Calculated properties

With HSE06-D3(BJ)//r2SCAN+rVV10, we obtain for the etch step SF4(g) → F (on 3 La) + SF3 (on 2 La and 1 O), with the surface's La-O formed (SF4 breaking its S-F bond) on adsorbate-free hexagonal La2O3(0001) (1.20 nm² surface cell) (remark: not checked against measurements) a reaction energy (from the separated reactants to the product) of -1.89 eV.
Calculations on the Te_Ge defect in Ge (charge q = 0, n_def = 1×10²⁰ cm⁻³) with HSE06 (partly with r2SCAN force constants) + T-matrix and Boltzmann transport (remark: the same calculation in r2SCAN missed its lab check; from a small supercell, whose images affect the defect strongly; the force constants are rough) yield a lattice thermal conductivity at 200 K of 54.7 W/(m K), a lattice thermal conductivity at 400 K of 31.3 W/(m K) and a lattice thermal conductivity at 600 K of 22.1 W/(m K).